DFT results

tetragonal Ge₄Si in I4̄m2, neutral germanium vacancy defect (Vac_Ge) (site 1 of 5), supercell of 50 atoms; r²SCAN; mean outward NN displacement Δr around the defect -0.227 Å; maximum host-atom displacement 0.245 Å